Formula, Symmetry, System, Functional, Remark, Result
oxidative attack by peroxyacetic acid on the Si–H bond of SiH(OH)2-H in aqueous medium, -, "3 further explicit waters, etchant at 1 mol/L, multistep oxidation", LC-ωPBE-D3(BJ)/SMD//B3LYP-D4, this method missed its lab check, "Gibbs energy of the reactant complex relative to the separated reactants (25 °C) 17.5 kJ/mol; Gibbs energy of the first transition state relative to the separated reactants (Si-O forms and 3 H transfers, 25 °C) 70.0 kJ/mol; Gibbs energy of the first intermediate relative to the separated reactants (adduct, 25 °C) 39.3 kJ/mol; Gibbs energy of the second intermediate relative to the separated reactants (adduct, 25 °C) 63.8 kJ/mol; Gibbs energy of the third transition state relative to the separated reactants (H-O forms, Si-H breaks and O-O breaks, 25 °C) 113.9 kJ/mol; Gibbs energy of the product complex relative to the separated reactants (25 °C) -440.6 kJ/mol"
zinc-blende InP, F-43m, "Mg on In's site next to a vacancy of P, charge 0, atom: P with 1 Mg at 2.45 Å and 3 In at 2.54 to 2.55 Å, 2.5 Å from the defect", PBEsol ΔSCF on r2SCAN geometries, "such values missed their lab check, which had only other elements; one k-point can split like atoms by about 0.3 eV", core-level P 2p binding-energy shift (relative to the perfect crystal) -0.34 eV
baddeleyite-type hafnia, -, "Y substitutional on Hf complexed with an interstitial H atom, net spin 1 μB at charge -1 and 0 μB at charge -2, in a metastable form at charge -1", HSE06 + one-dimensional multiphonon theory, "one charge is never the lowest (negative U); the pair isn't bound at some charges; depends on where the coupling is taken; such values missed their lab check badly, and real capture can be far faster", direct multiphonon capture cross-section at 300 K (electron capture at charge -1) 3.5e-18 cm²; direct multiphonon capture cross-section at 150 K (electron capture at charge -1) 3.2e-19 cm²; direct multiphonon capture cross-section at 450 K (electron capture at charge -1) 1.3e-17 cm²; direct multiphonon capture coefficient at 300 K (electron capture at charge -1) 3.3e-11 cm³/s; activation energy of the capture cross-section near 300 K (electron capture at charge -1) 0.09 eV
gas-phase dissociative ionization e⁻ + Co(CO)(NO)(CNMe) → Co(NO)(CNMe)⁺ + CO + 2 e⁻, -, CNMe: methyl isocyanide, CCSD(T)//ωB97X-D3(BJ), not checked against measurements; some of this molecule's thresholds have a large triples correction; a ground state's spin is unsure, thermochemical threshold energy at 0 K 7.80 eV
near-interface N vacancy complexed with 2 F atoms at Al2O3/Al0.25Ga0.75N(0001), -, "1.5 Å into the Al0.25Ga0.75N from interface 1, the Ga face, (0001), of Al0.25Ga0.75N against Al2O3", HISS, one site in one model; a metastable level in HSE06; includes a wider rearrangement of the stack; the same calculation in HSE06 missed its lab check, transition level above valence band of Al0.25Ga0.75N (+1/0) 4.03 eV; transition level above valence band of Al0.25Ga0.75N (0/-1) 3.08 eV
Ga-Zn-O in the amorphous phase (Ga:Zn at. ratio 2:1), -, "O atom (of a hydroxyl; neighbours Ga at 1.92 Å (which has 4 O), Zn at 2.05 Å (3 O), Zn at 2.28 Å (5 O); H at 1.008 Å; 1.01 Å from the defect) at interstitial H (charge -1; as a hydroxyl; nearest metals Ga at 2.3 Å, Zn at 2.4 Å, Ga at 2.5 Å, Ga at 2.5 Å and Zn at 2.7 Å)", LAK ΔSCF on r2SCAN geometries, "a learned potential made the glass; metals trap two of the electrons; includes a lasting rearrangement of the glass; without the cell's charged background, about 0.2 eV higher per unit of positive charge", core-level O 1s binding-energy shift (relative to its element's mean in the defect-free film) 0.94 eV
monoclinic zirconium dioxide, -, "Te substitutional on O, charge +1, spin 1/2, on the O site with 3 Zr at a mean 2.09 Å, about C1 symmetry, nucleus: O with 3 Zr at 2.05 to 2.18 Å, 3.24 Å from the atom with the most spin", DD-PBE0 on HSE06 geometries, this charge is never the stable one, isotropic ¹⁷O hyperfine coupling a -5.58 MHz; axial ¹⁷O hyperfine coupling b (A∥ = a + 2b) -2.64 MHz; quadrupole coupling eQVzz/h of ¹⁷O -0.80 MHz; net spin on the atom (in its Voronoi cell) 0.027 electrons
Ru(0001) (clean), -, "gain peak (mostly the symmetric C-H stretch of CH3 bonded to N) in the infrared difference spectrum (after less before, reacting groups only, field normal to the surface, 20 cm-1 line width) of the step Hf(NMe2)4 → Hf(NMe2)3* + NMe2*, 1.0 nm² cell", r2SCAN+rVV10, not checked against measurements; the product may have lower forms, "infrared intensity gained (per cell, as that of one line of the same height) 55 km/mol"
Ga-Zn-O in the amorphous phase (Ga:Zn at. ratio 1:5), -, "O atom (bonded to 2 Ga and 2 Zn; to 2 Ga and 1 Zn without the defect; 2.33 Å from the defect) at an O vacancy holding one H (charge +1; as H on metal; the missing O was bonded to 1 Ga and 3 Zn; nearest metals Ga at 1.8 Å, Zn at 2.0 Å, Zn at 2.5 Å, Zn at 2.7 Å and Ga at 3.2 Å)", LAK on r2SCAN geometries, such values missed their lab check; a learned potential made the glass, quadrupole coupling C_Q of ¹⁷O -3.56 MHz
a 6-layer stack of MoS2 in AbA CaC AbA BcB AbA BcB stacking, -, "sites lettered from the bottom, anions in capitals", r2SCAN+rVV10, -, lattice constant (fixed at the lone layer's) 3.171 Å; electrostatic potential step (vacuum above minus below) -56.4 mV; out-of-plane 2D polarization (positive upward) -0.499 pC/m
"zinc-blende ZnS(110) with 1 ML of H2S (one per surface Zn), one-third dissociated into SH and H", -, "band of the S-H stretch of SH bonded to Zn (one mode per cell) at the reacting site before the step S-H* + MoO2Cl2 → S-MoO2Cl* + HCl, 1.2 nm² cell", rev-vdW-DF2, not checked against measurements, "infrared intensity (per cell, field normal to the surface) 0.1 km/mol"
Si30C10O55H30 model of organosilicate glass (SiCOH) with a methyl-to-silicon ratio of 1:3, -, "reaction Si-CH3 + H2S → Si-SH + CH4 of one molecule with one Si-CH3 bond, at one 1.84 Å bond picked for a low transition state, with the attacked Si bonded to 3 O and 1 C, and the leaving C to 3 H and 1 Si at angles of 109°, 111° and 112° to the bond", r2SCAN on r2SCAN+rVV10 geometries, the same calculation in r2SCAN+rVV10 missed its lab check on reaction energies; the glass is a bond-switching model, "reaction energy (from the free gas and the empty glass, with the by-product removed to the gas, negative if favourable) -0.59 eV"
Ti in place of one Co atom 3.8 Å below the Co/Si-terminated CoSi2(110) surface, -, Ti relaxes off the site, r2SCAN+rVV10 on rescaled rev-vdW-DF2 geometries, "the same calculation in rev-vdW-DF2 missed its lab check on pure metals; metastable, as the impurity lies lower away from the site", "substitution energy (Ti taken from solid Ti, Co returned to ferromagnetic solid Co) 1.93 eV"
"amorphous multicomponent oxide with In, Ga and Zn cations in a mole ratio of 5:1:6", -, "Zn atom (bonded to 4 O; 2.97 Å from the defect) at interstitial H (charge +1; as a hydroxyl; nearest metals In at 2.5 Å, In at 2.6 Å, In at 2.7 Å, Ga at 2.7 Å and Zn at 3.0 Å)", r²SCAN, "not checked against measurements; a learned potential made the glass; without the cell's charged background, about 0.2 eV higher per unit of positive charge; with the core hole its sign may differ", initial-state Zn 1s binding-energy shift (relative to its element's mean in the defect-free film) -0.32 eV; initial-state Zn 1s binding-energy shift (relative to the same atom without the defect) 0.05 eV
cubic yttria, "Ia-3, No. 206", "Co substitutional on Y, on the Y site with 6 O neighbours at a mean 2.28 Å, net spin 4 μB at charge 0 and 3 μB at charge -1", HISS, this method missed its lab check, transition level above valence band (0/-1) 2.32 eV; transition level below conduction band (0/-1) 4.10 eV
"shorted FeCAP made of (001)-oriented Pca21 Hf0.5Zr0.5O2 and (100)-oriented, oxygen-terminated RuO2 electrodes", -, "8 cation planes thick, ordered alloy, rutile RuO2 strained to fit the film, abrupt single-domain model, polarization counted from cubic fluorite, with 1/2 O removed and 1/2 N added for each outermost cation at its top interface, polarized toward the top interface", TASK on r2SCAN+rVV10 geometries, the same calculation in HSE06 missed its lab check; an electrode reconstructed; the film became distorted at an interface, electron barrier (interface that the polarization points away from) 4.39 eV; electron barrier (interface that the polarization points toward) 2.32 eV; hole barrier (interface that the polarization points away from) 0.95 eV; hole barrier (interface that the polarization points toward) 3.01 eV